When the (110) surface of WPd5Cu4 (P4/mmm) (3.9 Å film) is calculated with PET-MAD-S 1.6 (machine-learned potential), the surface energy γ is 1.91 J/m^2. We ran HSE06+D3(BJ) on a substitutional In impurity at the Zr site (In(Zr)) (site 1 of 2) in trigonal HfZr₂TiSe₈ (P3m1, No. 156) (site fraction 1/8) (remark: doubtful: it includes the strain energy of another functional's geometry) and found that its substitutional energy is 4.22 eV. We ran HSE06 on Pb substituting for In (site 3 of 5) in In5Ga2P7 (P1) (1 in 10) and found that its theoretical width of the largest electronic gap close to E_F is 0.891 eV and its theoretical ε(lowest unoccupied) − ε(highest occupied) is 0.000 eV. We ran PET-OMat-S (machine-learned potential) on neutral In on the Sb site (In(Sb)) (site 3 of 6) in monoclinic InAl₂Sb₃ (Pm, No. 6) (48-atom supercell, elemental reference states) and found that its ΔE_f is 1.84 eV.